Calculated properties

formula & system & functional & mean atomic charge of Lu from Bader analysis [e] & mean atomic charge of Zr from Bader analysis [e] & mean atomic charge of O from Bader analysis [e] \\
\hline
lutetium-doped ZrO₂, antipolar orthorhombic phase (Pbca), 6.25% of cation sites doped, 1.56% of oxygen sites vacant as compensation & -2% biaxial strain relative to the polar phase's (001) plane, lowest-energy orientation for this phase, one Zr₃₀Lu₂O₆₃ SQS cell & r2SCAN+rVV10 & 2.20 & 2.69 & -1.35 \\